orthorhombic BeZnTe$_{2}$ (space group Pmn2$_{1}$) by r2SCAN+rVV10 -> rms vibrational amplitude of Zn in the a direction at 298 K 0.118 Å, rms vibrational amplitude of Zn in the b direction at 298 K 0.111 Å, Zn c-axis RMS displacement at 298 K 0.114 Å, rms vibrational amplitude of Be in the a direction at 298 K 0.111 Å, rms vibrational amplitude of Be in the b direction at 298 K 0.111 Å, Be c-axis RMS displacement at 298 K 0.105 Å
trigonal In$_{2}$SeS (space group P3m1) by r2SCAN+rVV10 -> average volume per atom 32 Å³ per atom